Calculated properties

r2SCAN+rVV10 run on pristine (001) facet of C54-type TiSi2, Cl atom (bonded to Ti of the surface; Cl-surface Ti 2.26 Å; one of 2 alike) of reacted GeCl4 (split into Ge (on Si) and 4 × Cl (on Ti)), adsorbate coverage of 0.64 per nm² (remark: the thin slab distorts; the surface is metastable, as it has a lower form; other products may be lower) finished: height above the adsorbate-free surface's top heavy atom = 2.4 Å